Within HSE, SnSiGe3O9 (C2) (remark: doubtful: the cell and its end members may not have kept one structure) is found to have an E_mix (ref. SnGe4O9 and SnSi4O9, both C2) of 27.41 meV/atom.